DFT results

Q: What does r²SCAN+rVV10 give for Ac(111) on TaAs2(100)?
A: The interfacial work of separation is 2.45 J/m^2, the shortest interatomic distance across the interface is 2.84 Å and the ΔΦ (Ac relative to TaAs2) is -1.80 eV.

Task: estimate the r²SCAN+rVV10 result for Li(100) on SrZnF4(001) (remark: this method failed a lab check: work of separation).
Answer: interfacial work of separation 1.27 J/m^2

Q: What does r²SCAN+rVV10 give for Pmc21 AlInN2(110) [wurtzite (10-10)] on R-3m RbErS2(0001)?
A: The interfacial work of separation is 0.34 J/m^2, the shortest interatomic distance across the interface is 3.04 Å and the interface dipole (ID) is 2.04 eV.

Q: What does r²SCAN+rVV10 give for NbIr(100) on ScPt(110)?
A: The interfacial work of separation is 3.91 J/m^2, the shortest interatomic distance across the interface is 2.59 Å and the ΔΦ (NbIr relative to ScPt) is 0.82 eV.